[rev-vdW-DF2] subsurface interstitial P under the Si-terminated MnP-type RhSi(011) surface, axes b < a < c, 1.3 P atoms/nm², most stable site 2.15 to 4.3 Å deep (remark: a whole plane shifted sideways, so it may depend on the slab's size; metastable, as a structure with a displaced host atom lies lower): smallest of the three phosphorus vibration frequencies in the rigid-lattice approximation = 259 cm-1, second lowest of the three P normal-mode frequencies in a rigid host = 311 cm-1, P local vibrational mode (LVM) frequency, highest of three, host frozen = 422 cm-1
[rev-vdW-DF2] atomic P on the stepped Mo(321) surface, 1.8 P atoms/nm², most stable site: smallest of the three phosphorus vibration frequencies in the rigid-lattice approximation = 149 cm-1, second lowest of the three P normal-mode frequencies in a rigid host = 251 cm-1, P local vibrational mode (LVM) frequency, highest of three, host frozen = 290 cm-1
[rev-vdW-DF2] atomic phosphorus occupying a subsurface interstice of aluminum/scandium-terminated Al3Sc(111), 1.1 P atoms/nm², most stable site 2.15 to 4.3 Å deep (remark: a host atom moved far off its site; metastable, as a structure with a displaced host atom lies over 1 eV lower): smallest of the three phosphorus vibration frequencies in the rigid-lattice approximation = 234 cm-1, second lowest of the three P normal-mode frequencies in a rigid host = 235 cm-1, P local vibrational mode (LVM) frequency, highest of three, host frozen = 356 cm-1
[rev-vdW-DF2] interstitial phosphorus just below the ruthenium (0001) surface, 1.7 P atoms/nm², most stable site 2.15 to 4.3 Å deep: smallest of the three phosphorus vibration frequencies in the rigid-lattice approximation = 347 cm-1, second lowest of the three P normal-mode frequencies in a rigid host = 480 cm-1, P local vibrational mode (LVM) frequency, highest of three, host frozen = 544 cm-1
[rev-vdW-DF2] atomic P on the Al(111) surface, 2.0 P atoms/nm², most stable site: smallest of the three phosphorus vibration frequencies in the rigid-lattice approximation = 218 cm-1, second lowest of the three P normal-mode frequencies in a rigid host = 227 cm-1, P local vibrational mode (LVM) frequency, highest of three, host frozen = 301 cm-1